At the MACE-MPA-0 (machine-learned potential) level, BaSrRu<sub>2</sub>O<sub>6</sub> in Pmma (Pmma chemical order, 33% hetero-pairs) shows an energy relative to the Imm2 order of -4.165 meV/atom.
According to TPSS, LiPtCdGa in F-43m has a volume of 15.9 Å³/atom.